Computed values

MOF-74(Mg) with 3 out of 6 Mg atoms replaced by Zn and F on the aromatic rings by PBE-D4 → magnitude of the PH3 adsorption energy 70.3 kJ mol⁻¹, mass density (ρ) 1.21 g/cm3, maximum free sphere diameter D_f 10 Å
MOF-74(Zn) with 2 out of 6 Zn atoms replaced by Mn and N on the aromatic rings by r2SCAN-D4 → magnitude of the PH3 adsorption energy 68.8 kJ mol⁻¹, magnitude of the CO2 adsorption energy 44.2 kJ mol⁻¹, D_i 11.1 Å, maximum free sphere diameter D_f 10 Å